Crystal; Space group; Theory; E_form [eV atom⁻¹]
magnesium tungsten phosphide (Mg3WP4); Pca2_1; r²SCAN+rVV10; -0.58
Y2Fe4SnGe3; Amm2; DFT (r2SCAN); -0.39